First-principles data

r2SCAN meta-GGA gives the (100) surface of HfSi4C5 (I-4) (3.5 Å film) an electron work function of 4.45 eV.
rev-vdW-DF2 predicts that the (11-20) surface of Cd3S2Te (P-3m1) (6.0 Å film) has an electron work function of 5.01 eV.
DFT (PBE) predicts that the (110) surface of NbO (Pm-3m) (9.9 Å film) has an electron work function of 3.15 eV.
rev-vdW-DF2 gives TiB(001) (No. 62) (d_slab = 6.7 Å) an electron work function of 3.86 eV.